Calculated properties

Compound  Space group  System  Method  WF [eV]
GaLaTe₂  No. 63  (1 3 1) slab  r²SCAN+rVV10  3.3
Ta4Nb4Ru  C2/m  (20-3) surface  DFT-r2SCAN  3.6
GePd₄  No. 2  (2 2 1) slab  RPBE  4.8
Zr2CoP  P21/m  (100) surface  r²SCAN+rVV10  4.0
Fe5Ni  Cmmm  (151) surface  DFT-r2SCAN  4.4
Ga₅Pd₂Sc₅  No. 71  (0 1 3) slab  DFT-r2SCAN  4.0
MoNb₂Ti₃  No. 11  (0 1 0) slab  DFT-r2SCAN  4.5
Bi₂Ti₄Zn  No. 140  (4 1 1) slab  r²SCAN+rVV10  4.0
Au₇Ba₁₂Ca  No. 148  (41̄3̄2) slab  DFT-r2SCAN  2.4
Na₂Zn₃  No. 71  (0 1 3) slab  DFT-r2SCAN  3.3
Cu3Au-type Mn₃Sb  -  (1 1 0) slab  DFT-r2SCAN  3.7
Cu₃Fe₂MgO₈  No. 166  (101̄4) slab  r²SCAN+U+rVV10  5.5